First-principles data

With PBEsol+D3(BJ), we obtain for triclinic C28H26Pb2 in P-1 an electron band mass of 2.52 m₀.
Calculations on hexagonal SrHOF in P63mc (+1.5% [1-100]/[11-20] shear strain) with DFT (PBEsol) yield an electron band mass of 0.49 m₀.
With GFN1-xTB (tight binding), we obtain for orthorhombic W3MoS8 in Imm2 (at 2 GPa) (remark: doubtful) an electron band mass of 1.01 m₀.
Calculations on monoclinic C10Br8N2 in P21/c (at 2 GPa) with r2SCAN+D3(BJ) yield an electron band mass of 1.81 m₀.